Computed values

Compound  Symmetry  Case  Functional  Remark  Result
VSe2  P-3m1  spins alternating (10-11) planes  vdW-DF-C09  -  density of states within about 0.4 eV of the Fermi level 0.689 states/eV per atom; largest spin moment on one atom 0.000 μB
Sc3Y2Ga2N7  R3m  +2.4% biaxial strain in the (0001) plane, other dimensions held  DFT-HSE06  -  theoretical band gap 1.46 eV
Ga6NP4As  P3m1  at 2.5 GPa  DFT-PBEsol  -  theoretical band gap 0.00 eV
C3H6Cl6Si3  P-1  at 2 GPa  PET-OMat-S+D3(BJ) (machine-learned potential)  without LO-TO splitting  highest zone-center phonon frequency 3069 cm⁻¹
Ca2PdCuP2  P-6m2  -1% biaxial strain in the (0001) plane  DFT-r2SCAN  -  lattice constant a 3.994 Å; lattice constant c 8.240 Å; density 4.552 g/cm³; mean distance to the nearest neighbour 2.564 Å; shortest distance from P to its first shell of neighbours 2.306 Å; longest distance from P to its first shell of neighbours 2.306 Å
KCuBi2O2Se2  P-4m2  -  AM05  -  theoretical band gap 0.51 eV
MgScZr  I4mm  -  DFT (LDA)  -  density of states within about 0.2 eV of the Fermi level 0.737 states/eV per atom; mean Fermi velocity 3.125 10⁵ m/s
Sc4AgZn2In  R-3m  -  DFT-PBEsol  -  formation energy -0.38 eV per atom